Computed values

Crystal & Space group & System & Method & Remark & Result \\
\hline
W(110) with 3.5 Cl/nm² on the terrace & - & etch step *WO + *Cl → WOCl(g) (the W is an adatom, and takes Cl from the terrace), 1.13 nm² cell & rev-vdW-DF2//r²SCAN+rVV10 & not checked against measurements & activation energy 0.50 eV; activation energy of the reverse reaction, measured from the adsorbed products 1.19 eV \\
amorphous InGaZnO4 of low density (5.53 g/cm³) & - & O atom (bonded to 2 In and 1 Zn at 1.86 to 2.15 Å), defect-free, quenched sample 5 & HSE06 on r²SCAN geometries & such values missed their lab check; a learned potential made the glass & ¹⁷O quadrupolar coupling constant C_Q 5.15 MHz \\
Ir cluster with 3 atoms on Mo(110) & - & unreacted with the surface & r²SCAN+rVV10 & this method missed its lab check & energy of the heaped or upright form less the flat-lying form 3.30 eV \\
Sc-doped wurtzite AlN with Sc on 27.1% of cation sites & - & stress-free, one quasi-random Al35Sc13N48 cell, uniform polarization reversal through the layered hexagonal structure & r²SCAN+rVV10 & - & cell volume per cation at the saddle point 21.54 Å^3; transition-state c/a ratio 1.295; calculated energy gap (at the transition state) 2.30 eV \\
amorphous 1:3:2 indium-gallium-zinc oxide & - & In atom (bonded to 6 O at 2.11 to 2.41 Å), defect-free, quenched sample 5 & LAK on r²SCAN geometries & such values missed their lab check, which had only other elements; a learned potential made the glass & ¹¹⁵In NQCC (C_Q) 212 MHz \\
gas-phase reaction NbF4(NCO) → NbF4 + NCO & - & - & CCSD(T)//PBE0-D3(BJ) & not checked against measurements & bond dissociation enthalpy at 298 K 370.0 kJ mol⁻¹ \\
second transition state in the aqueous cleavage of the Si-N bond of Si(NH2)3-N(CH3)2 (a cluster model of SiCN) by acid hydrolysis with H3O⁺ & - & 3 further explicit waters, etchant at 1 mol/L, associative path; at this point: 3 H transfers & B3LYP-D4/C-PCM & - & Si(central)–N(leaving) bond length 2.124 Å; absolute value of the imaginary frequency 292 cm-1 \\
bare c(4×4)β-reconstructed GaAs(001) surface & - & reaction H2S(g) → SH* + H* (dissociative adsorption) at the two atoms of one dimer (bare As and bare As), the dimer is the middle one of its block, 1.28 nm² cell & r²SCAN+rVV10 & - & change in activation energy on including ZPE, with the adsorbed state as the initial state -0.05 eV; difference in zero-point energy between the transition state and the separated reactants -0.02 eV; ΔE$_{ZPE}$ of adsorption, prior to reaction 0.04 eV; ΔE$_{ZPE}$ of the product state, referenced to the separated reactants 0.04 eV \\
unsupported 4-cation-layer Hf$_{0.5}$Zr$_{0.5}$O$_2$ (100) slab cleaved from the tetragonal P42/nmc phase & - & indexed on a 3.6 × 3.6 × 5.2 Å cell, Hf and Zr in alternate planes, bare & one-shot HSE06 on r²SCAN+rVV10 orbitals and geometries & not checked against measurements; the film left that phase as it relaxed, and what it became depends on the search & slab energy in excess of the bulk crystal divided by the total area of both surfaces 1.096 J m-2; relative energy ΔE referenced to monoclinic P21/c bulk 759.9 meV per cation \\
amorphous SiO$_2$ with 4.1 OH/nm² & - & band of the symmetric C-H stretch of CH2 bonded to C and Si (mixed with the symmetric C-H stretch of CH2 bonded to two C; one mode per cell) at the reacting site after the step O-H* + Si(nPr)Cl3 → O-Si(nPr)Cl2* + HCl, 1.5 nm² cell & r²SCAN+rVV10 & not checked against measurements; one small patch, and a learned potential made the glass; the product may have lower forms & IR band intensity per simulation cell (electric field along the surface normal) 0.6 km/mol \\
tetragonal (P42/nmc) Hf0.5Zr0.5O2 with Lu on 6.25% of the cation sites and compensating vacancies on 1.56% of the O sites & - & stress-free, one quasi-random Hf15Zr15Lu2O63 cell & PBEsol & the same calculation in r2SCAN+rVV10 missed its lab check & total energy difference with respect to the polar Pca2_1 polymorph 23.3 meV per formula unit \\
dissociation of adsorbed SiH$_2$CH$_3$ into SiHCH$_3$* and H* on Si-terminated CoSi$_2$(111) & - & - & harmonic transition-state theory on rev-vdW-DF2 & this method missed its lab check on barriers & lg(k$_{fwd}$/s⁻¹) at 200 °C 11.3; lg(k$_{fwd}$/s⁻¹) at 300 °C 11.4; lg(k$_{fwd}$/s⁻¹) at 400 °C 11.6; log10 of the reverse rate constant in s⁻¹ at 300 °C, per site at unit coverages 8.2 \\
amorphous HfO$_2$ with 6.7 OH/nm² & - & MoCl5 adsorbed on a full inhibitor layer of (dimethylamino)trimethylsilane (bound by SiMe3(NMe2) + H* → SiC3H9* + C2H7N; 2.5 per nm²), 1.19 nm² cell & transition-state theory on optB88-vdW//r²SCAN+rVV10 & not checked against measurements; one patch of a glass that a learned potential made; with estimated vibrations & Arrhenius activation energy for molecular desorption (400 °C) 0.78 eV; log10 of the molecular desorption rate constant in s⁻¹ at 250 °C 9.0; log10 of the molecular desorption rate constant in s⁻¹ at 400 °C 10.7; log10 of the molecular desorption rate constant in s⁻¹ at 550 °C 11.8 \\
NiCl$_2$(10$\bar{1}$4) with a single extra NiCl$_2$ formula unit & - & reaction Ni* + 2 Cl* + Hhfac(g) → NiCl(hfac)(g) + HCl(g) at the added Ni atom (originally bonded to 4 Cl), 1.44 nm² cell & rev-vdW-DF2//r²SCAN+rVV10 & r2SCAN+rVV10 missed its lab check on which materials etch & overall reaction energy, normalised to the number of atoms removed 0.94 eV \\
monoclinic ZrO$_2$ & - & O$_\text{i}$–O$_\text{i}$ pair, charge +2, C1 symmetry, local vibrational mode: the 2nd highest of 2 & r2SCAN & its lab check passed, but had no case like this; may lie within the host's longitudinal optical band & ¹⁶O → ¹⁸O isotope shift of the harmonic frequency (both defect O atoms substituted) -22.7 cm-1; ν$_{harm}$(¹⁸O) − ν$_{harm}$(¹⁶O) for substitution of one oxygen atom 1.45 Å from the O of the defect -15.4 cm-1 \\
isolated neutral In–La diatomic system & - & lowest electronic state found, classical scattering by the repulsive part of the potential, La striking In at rest, by laboratory energy & scalar-relativistic r²SCAN & not checked against measurements & elastic stopping cross section at 221 eV 642 eV Å²; elastic stopping cross section at 663 eV 1200 eV Å²; elastic stopping cross section at 2210 eV 2280 eV Å²; elastic stopping cross section at 6629 eV 3680 eV Å² \\
zinc blende Zn$_{0.67}$Mg$_{0.33}$O doped with 8.33% Sr on the cation sites & - & stress-free, one quasi-random Zn28Mg16Sr4O48 cell & LDA & not checked against measurements & unit-cell parameter a 4.566 Å \\
gas-phase dissociation 4-FC6H4NH2 → C6H4F (SMILES Fc1cc[c]cc1) + NH2 & - & parent molecule: 4-fluoroaniline & PBE0-D3(BJ)//ωB97X-D3(BJ) & not checked against measurements & BDE(0 K) 4.39 eV \\
aqueous reaction with reactants SiH(OH)(CH$_3$)(SiH$_3$) and H$_2$O and products Si(OH)$_2$(CH$_3$)(SiH$_3$) and H$_2$ & - & undissociated molecules at 1 mol/L in pure water, no explicit solvent & PBE0-D3(BJ)/SMD//B3LYP-D4 & checked against only a few measurements & reaction free energy at 25 °C -76.2 kJ mol⁻¹ \\
H$_2$ adsorption on fluorinated bixbyite In$_2$O$_3$(111), F coverage 10.1 nm⁻² & - & coverage 0.56 per nm², intact & rev-vdW-DF2//r²SCAN+rVV10 & not checked against measurements; one of several forms of this termination & binding energy to the surface (negative if bound) -0.12 eV \\
extra H atom on the surface of free-standing puckered monolayer SnSe & - & - & HSE06 & one charge is never the lowest in HSE06 (negative U); such values missed their lab check & (+1/0) CTL above the VBM 1.02 eV; (+1/0) CTL below the CBM 0.58 eV; ε(+1/0) vs. vacuum -3.76 eV; (0/-1) CTL above the VBM 0.67 eV; (0/-1) CTL below the CBM 0.93 eV; ε(0/-1) vs. vacuum -4.10 eV \\
HBr on an initially clean TiO$_2$(101) surface, anatase polymorph & - & coverage 0.86 per nm², reacted: split into Br (on Ti) and H (on O), 1 Br-H bond opened & r²SCAN+rVV10 & not checked against measurements; other products may be lower & energy of reactive adsorption from the gas phase, negative for exothermic adsorption -1.14 eV \\
O vacancy plus 2 extra H atoms near the interface between (001)-oriented bixbyite In$_2$O$_3$ and an amorphous Al$_2$O$_3$ overlayer & - & 0.1 Å into the amorphous Al2O3 from interface 1 & HISS & one site in one model; one charge is only metastable; the passivant doesn't stay bonded at the defect; the defect moves or rebonds away from this site; includes a wider rearrangement of the stack; an unsure charge correction; the same calculation in HSE06 missed its lab check & thermodynamic charge transition level ε(+4/+3) above the valence-band maximum of bixbyite In$_2$O$_3$ 4.19 eV \\
clean ruthenium (0001) surface & - & bis(ethylcyclopentadienyl)ruthenium adsorbed on a full inhibitor layer of diethyl sulfide (bound by Et2S → C2H5S* + C2H5*; 2.5 per nm²), less one molecule per cell,, 1.57 nm² cell & transition-state theory on optB88-vdW//r²SCAN+rVV10 & not checked against measurements; the inhibitors move aside, over an unknown barrier; with estimated vibrations & Arrhenius activation energy for molecular desorption (250 °C) 1.12 eV; log10 of the molecular desorption rate constant in s⁻¹ at 150 °C 5.1; log10 of the molecular desorption rate constant in s⁻¹ at 250 °C 7.7; log10 of the molecular desorption rate constant in s⁻¹ at 350 °C 9.4 \\
Cl substituting for Ir at the metastable form of the coincidence interface of IrAl(110) with O-terminated α-quartz SiO2(0001) & - & one solute atom per 1.27 nm², matched at 10:6 surface cells, rotated by 0°, SiO2 strained by 1.4% and -0.6% & r2SCAN & not checked against measurements; an idealized interface, with no sites tried inside the SiO2; the partner has distorted; the clean interface may be only metastable; the host has moments that may be an artifact; the solute relaxes over 1 Å off that site & energy of the solute at its most stable segregation site minus that on a substitutional site in bulk IrAl -5.96 eV \\
tetragonal (P42/nmc) Hf$_{0.5}$Zr$_{0.5}$O$_2$ with uncompensated O vacancies on 3.12% of the O sites & - & stress-free, one quasi-random Hf16Zr16O62 cell & r²SCAN+rVV10 & not checked against measurements & isotropic aggregate bulk modulus, (K$_V$ + K$_R$)/2 199 GPa; G$_H$ 71 GPa \\
the aqueous cleavage of the B-O bond of B(OH)2-OSi(OH)3 (a cluster model of borosilicate glass) by HF with HCl & - & 3 further explicit waters, etchant at 1 mol/L, its parts already together, associative path & ωB97M-V/SMD//B3LYP-D4 & this method missed its lab check & ΔE$_{elec}$ of the product complex vs. separated reactants -60.5 kJ mol⁻¹ \\
3C-SiC & F-43m & Ni on Si's site, net spin 0 μB at charge +2 and 1 μB at charge +1 & DD-r²SCAN + one-dimensional multiphonon theory with HSE06 coupling & such values missed their lab check badly, and real capture can be far faster & σ$_p$(T = 300 K) for direct multiphonon capture of a hole at a defect of charge +1 2.7e-17 cm² \\
Si$_{0.5}$Ge$_{0.5}$(100)-2×1 capped with one F per dimer atom & - & etch step (*Si)2(*SiF)GeF → the surface without it + GeF2(g) (GeF2 leaving, with its neighbour's F), at a site where one Ge atom starts bonded to F at 1.74, Si at 2.40, Si at 2.41, Si at 2.46 Å, 1.22 nm² cell & rev-vdW-DF2//r²SCAN+rVV10 & r2SCAN+rVV10 missed its lab check on desorption; for the first to leave a perfect terrace; one random arrangement of the alloy; other bonds change too & overall reaction energy to the desorbed products 3.37 eV \\
gaseous ZrF2Cl2 & - & name: dichlorodifluorozirconium & ωB97M-V//ωB97X-D3(BJ) & not checked against measurements & adiabatic IE 11.39 eV; vertical EA 0.32 eV; AEA 1.20 eV; anion vertical detachment energy 2.16 eV \\
polar orthorhombic HfO$_2$ (space group Pca2_1) with 6.25% of the cations replaced by Gd and 6.25% by Nb & - & stress-free, one quasi-random Hf28Gd2Nb2O64 cell & r2SCAN & - & mean static k value at fixed strain 23.2; static dielectric constant for E ∥ a (long axis), clamped cell 20.3; static dielectric constant along b at fixed strain 25.6; static relative permittivity ε$_r$ along the polar c-axis at constant strain 23.8 \\
crystalline InGaZnO$_4$ (R3m) at a substitutional Sn doping level of 3.1×10²¹/cm³ (Zn-site fraction 25%) & - & crystal with Ga and Zn in separate layers, periodic array of neutral dopants, at the undoped r2SCAN lattice, no spin-orbit coupling & TASK on r²SCAN geometries & not checked against measurements & calculated average in-gap impurity band energy relative to the VBM 2.99 eV; calculated lower edge of the in-gap impurity band relative to the VBM 1.99 eV; calculated upper limit of the impurity-induced band of gap states above the valence band maximum (VBM) 3.29 eV; electron filling of the in-gap dopant band 100 %; proportion of the impurity-induced gap states residing on tin 30 %; weight on the first coordination shell of Sn of the impurity band (IB) within the bandgap 48 % \\